Simulation summary

| crystal | system | functional | remark | result |
|---|---|---|---|---|
| the aqueous cleavage of the Si-N bond of Si(NH2)3-NH2 (a cluster model of silicon nitride) by OH⁻ | 2 further explicit waters, etchant at 1 mol/L, associative path | r2SCAN-D4/SMD//B3LYP-D4 | this method missed its lab check; in ωB97M-V/SMD it lies below a neighboring minimum, so is no barrier from that side | Gibbs energy of the second transition state relative to the separated reactants (H transfer, 25 °C) 30.2 kJ/mol |
| aqueous cleavage of the Zn-O bond of Zn(OH)(H2O)2-OSn(OH)3 (a cluster model of an oxide of In, Ga, Zn or Sn, such as IGZO or ITO) by H2O2 (keeping its O-O bond) | 1 M etchant, 3 more waters treated explicitly, bond from the metal to the incoming group forms first | LC-ωPBE-D3(BJ)/SMD//B3LYP-D4 | this method missed its lab check; in ωB97M-V/SMD it lies below a neighboring minimum, so is no barrier from that side; includes the metal's uptake of water; the metal may hold too few waters; forms with a further bridge, which can be much lower, were left out | Gibbs energy of the second transition state relative to the separated reactants (H transfer, 25 °C) -87.0 kJ/mol |
| splitting of the silicon–nitrogen bond of SiF<sub>2</sub>-NH in the SiF<sub>2</sub>NH(SiH<sub>2</sub>NH)<sub>3</sub> ring, a molecular model of silicon nitride, on reaction with OH⁻ in water | plus 3 explicit H2O, etchant conc. 1 M, proceeding associatively | PBE0-D3(BJ)/SMD//B3LYP-D4 | this method missed its lab check; in ωB97M-V/SMD it lies below a neighboring minimum, so is no barrier from that side | Gibbs energy of the second transition state relative to the separated reactants (2 H transfers, 25 °C) 27.8 kJ/mol; Gibbs energy of the third transition state relative to the separated reactants (H transfer, 25 °C) 7.8 kJ/mol |
| AlCl2(H2O)-NH2 + H2O2 reaction in water (Al–N bond oxidation, cluster model of AlN) | 3 further explicit waters, etchant at 1 mol/L, multistep oxidation | ωB97M-V/C-PCM//B3LYP-D4 | this method missed its lab check; probably too high, as this functional overestimates saddles with a long O-O bond; includes the metal's uptake of water; the metal may hold too few waters | Gibbs energy of the second transition state relative to the separated reactants (N-O forms, Al-N breaks, O-O breaks and 2 H transfers, 25 °C) 153.3 kJ/mol |
| H<sub>2</sub>SO<sub>5</sub>-induced Si–C bond oxidation in aqueous medium for a cluster mimicking low-k SiOC:H (Si(OSiH<sub>3</sub>)<sub>2</sub>(OH)-CH<sub>3</sub>) | 3 extra explicit H2O, preassociated etchant at 1 mol/L, multistep oxidation | ωB97M-V/C-PCM//B3LYP-D4 | this method missed its lab check; probably too high, as this functional overestimates saddles with a long O-O bond | Gibbs energy of the second transition state relative to the separated reactants (C-O forms, Si-C breaks, O-O breaks and 2 H transfers, 25 °C) 174.6 kJ/mol |
| splitting of the silicon model compound Si(SiH<sub>3</sub>)(OH)<sub>2</sub>-SiH<sub>3</sub> at the Si-Si bond by the OH⁻ anion in water | plus 4 explicit H2O, etchant conc. 1 M, proceeding associatively | ωB97M-V/C-PCM//B3LYP-D4 | this method missed its lab check; in ωB97M-V/SMD it lies below a neighboring minimum, so is no barrier from that side | Gibbs energy of the second transition state relative to the separated reactants (Si-Si breaks, 25 °C) 7.0 kJ/mol |
| Sn-O bond-breaking step in wet etching of a tin-oxo resist by aqueous H<sub>3</sub>PO<sub>4</sub> (cluster model Sn(CH<sub>3</sub>)<sub>2</sub>(OH)-OSn(OH)<sub>2</sub>CH<sub>3</sub>) | 1 M etchant, 3 more waters treated explicitly, bond from the metal to the incoming group forms first | ωB97M-V/C-PCM//B3LYP-D4 | this method missed its lab check; no saddle was found, so a constrained structure stands in for it; includes the metal's uptake of water; the metal may hold too few waters; forms with a further bridge, which can be much lower, were left out | Gibbs energy of the second transition state relative to the separated reactants (Sn-O breaks, 25 °C) -7.8 kJ/mol |
| hydrolytic Si–N scission mediated by aqueous H<sub>3</sub>PO<sub>4</sub> in a Si(NHSiH<sub>3</sub>)(NH<sub>2</sub>)<sub>2</sub>-NH<sub>2</sub> cluster representing silicon nitride | plus 3 explicit H2O, etchant conc. 1 M, proceeding associatively | r2SCAN-D4/SMD//B3LYP-D4 | this method missed its lab check | Gibbs energy of the second transition state relative to the separated reactants (2 H transfers, 25 °C) -30.6 kJ/mol; Gibbs energy of the third intermediate relative to the separated reactants (adduct, 25 °C) -71.4 kJ/mol |